DFT results

According to r2SCAN meta-GGA, Cd on In's site in bixbyite In2O3 (Ia-3) (C2-symmetric In site, charge -1) has an on-site force constant of Cd (softest direction) of 7.4 eV/Å², an on-site force constant of Cd (intermediate direction) of 11.1 eV/Å² and an on-site force constant of Cd (stiffest direction) of 13.7 eV/Å².